DFT results

BiPdHo in F-43m, #216, Bi vacancy defect by r2SCAN with HSE06 band edges (remark: 4f levels left out) -> (0/+) CTL above the VBM 0.08 eV, (0/+) CTL below the CBM 0.07 eV